Crystal	Symmetry	Case	Functional	Result
orthorhombic Ni6Sn5Y3	Immm, No. 71	-	r2SCAN	shear modulus 49 GPa; Young's modulus 128 GPa
Ti2AlGe3	Amm2	-	r2SCAN	formation energy -0.48 eV/atom
RbClF	P4/mmm	(110) surface	DD-RSH-CAM, as a correction to r²SCAN+rVV10	ionisation energy by DD-RSH-CAM 7.74 eV; electron affinity by DD-RSH-CAM 1.27 eV
orthorhombic Pd4Si2Y	Pnma, No. 62	-	r2SCAN	density 8.50 g/cm³; energy above competing phases 52 meV/atom; cohesive energy 5.10 eV/atom; states at Fermi level 0.29 per eV per atom
cubic Laves phase Ni2Sc	-	-	r2SCAN	bulk modulus 156 GPa
tetragonal Hf3Tc2Zr	P4/mmm, No. 123	-	r2SCAN	magnetic moment 0.00 μB/atom
cubic In2O7V2	Fd-3m, No. 227	-	r²SCAN+U	largest atomic moment 0.82 μB; magnetisation 0.20 T; lead of parallel spins over the best other order 3 meV per magnetic atom
orthorhombic MnNb2O6	Pbcn, No. 60	(110) slab	r2SCAN	surface energy 1.01 J/m2